hybrid DFT (HSE06) gives Al-on-Zr substitutional defect near the amorphous ZrO₂/amorphous Al₂O₃ heterointerface (layer: amorphous ZrO₂, distance from interface 1: 4.7 Å, bonded atoms: 6 O) (remark: one site in one model; a metastable level; involves a charge at which the stack's own anions bond to each other; not converged with the cell's size; this method missed its lab check) a thermodynamic transition level ε(+1/0) relative to the valence band maximum of amorphous ZrO₂ of 1.45 eV, a trap depth below the conduction band of amorphous ZrO₂, +1/0 transition of 3.61 eV, a thermodynamic transition level ε(+1/0) relative to the valence band maximum of amorphous Al₂O₃ of 1.48 eV and a trap depth below the conduction band of amorphous Al₂O₃, +1/0 transition of 3.96 eV.